crystal & symmetry & system & method & remark & result \\
\hline
LaIrRhAs2 & P4/nmm & - & rev-vdW-DF2 & - & density of states within about 0.2 eV of the Fermi level 0.674 states/eV per atom \\
Al$_3$IrRh$_2$ & P4/mmm & (110)-oriented surface, t$_{film}$ = 8.4 Å & HSE12 & - & density of states within about 0.2 eV of the Fermi level 0.264 states/eV per atom \\
AlRu$_4$Ta$_2$Ti & P4/mmm & - & PBEsol & - & density of states within about 0.2 eV of the Fermi level 0.526 states/eV per atom; shear modulus (Hill average) 108.4 GPa; Young's modulus (Hill average) 283.7 GPa; elastic constant C11 373.6 GPa; elastic constant C12 180.9 GPa; elastic constant C13 174.7 GPa \\
AsCaCu & I4$_1$md & - & r²SCAN-L & - & density of states within about 0.2 eV of the Fermi level 0.264 states/eV per atom \\
Al$_2$CGa & P6$_3$/mmc & (10-10)-oriented surface, t$_{film}$ = 7.9 Å & PBEsol & - & density of states within about 0.2 eV of the Fermi level 0.151 states/eV per atom \\
InY$_8$Zn$_2$ & C2/m & (110)-oriented surface, t$_{film}$ = 14.4 Å & r²SCAN+rVV10 & - & density of states within about 0.2 eV of the Fermi level 1.038 states/eV per atom \\
Ag$_2$GeS$_3$ & Imm2 & - & OFR2 & - & density of states within about 0.2 eV of the Fermi level 0.046 states/eV per atom \\
Ge$_3$Mo$_2$ & C2/m & (100)-oriented surface, t$_{film}$ = 11.1 Å & PBEsol & - & density of states within about 0.2 eV of the Fermi level 0.615 states/eV per atom \\
Mo$_2$V$_3$ & R-3m & - & HISS & - & density of states within about 0.2 eV of the Fermi level 0.648 states/eV per atom \\
aluminum (Al) & I4/mmm & (110)-oriented surface, t$_{film}$ = 16.0 Å & AM05 & doubtful & density of states within about 0.2 eV of the Fermi level 0.411 states/eV per atom \\
Mn$_5$Nb$_4$Zr & P4/mmm & - & LDA & - & density of states within about 0.2 eV of the Fermi level 0.630 states/eV per atom \\
Hf8Sn & I4/mmm & (110) surface, 13.4 Å film & HSE06 & - & density of states within about 0.2 eV of the Fermi level 1.159 states/eV per atom \\
CsPtF6 & R-3m & - & PBEsol & - & density of states within about 0.2 eV of the Fermi level 1.687 states/eV per atom; shear modulus (Hill average) 4.87 GPa; Young's modulus (Hill average) 13.04 GPa; elastic constant C11 24.47 GPa; elastic constant C12 10.91 GPa; elastic constant C13 5.86 GPa \\
TiTaSi & P4/nmm & (100) surface, 10.7 Å film & PBEsol & - & density of states within about 0.2 eV of the Fermi level 0.836 states/eV per atom \\
La$_3$NiSi$_3$ & Imm2 & (010)-oriented surface, t$_{film}$ = 4.3 Å & LDA & - & density of states within about 0.2 eV of the Fermi level 1.094 states/eV per atom \\
Co$_2$IrSc$_4$ & R-3m & (0001)-oriented surface, t$_{film}$ = 14.2 Å & PBEsol & - & density of states within about 0.2 eV of the Fermi level 0.599 states/eV per atom \\
AgCu2Al & P4mm & (110) surface, 10.9 Å film & PBEsol & - & density of states within about 0.2 eV of the Fermi level 0.335 states/eV per atom \\
Al$_3$NiY$_3$Zn$_2$ & P-62m & (10-10)-oriented surface, t$_{film}$ = 6.0 Å & PBEsol & - & density of states within about 0.2 eV of the Fermi level 0.974 states/eV per atom \\
BaGaNiPd & R3m & (11-20)-oriented surface, t$_{film}$ = 4.3 Å & LDA & doubtful & density of states within about 0.2 eV of the Fermi level 0.806 states/eV per atom \\
MgHfSb & P4/nmm & (001) surface, 7.3 Å film & r²SCAN+SOC & doubtful & density of states within about 0.2 eV of the Fermi level 0.357 states/eV per atom \\
Al$_5$Rh$_4$Ti & P4/mmm & (110)-oriented surface, t$_{film}$ = 8.3 Å & r²SCAN+SOC & - & density of states within about 0.2 eV of the Fermi level 0.496 states/eV per atom \\
BLa$_2$Pd$_6$ & P-3m1 & (0001)-oriented surface, t$_{film}$ = 15.9 Å & r2SCAN & - & density of states within about 0.2 eV of the Fermi level 0.318 states/eV per atom \\
CaLaCuGa & - & (110) film, about 10 Å thick, with Mg for the outermost Ca & r2SCAN & - & density of states within about 0.2 eV of the Fermi level 0.536 states/eV per atom \\
NiRuY$_2$ & P4/mmm & - & LDA & doubtful & density of states within about 0.2 eV of the Fermi level 0.492 states/eV per atom; mean Fermi velocity 4.001 10⁵ m/s \\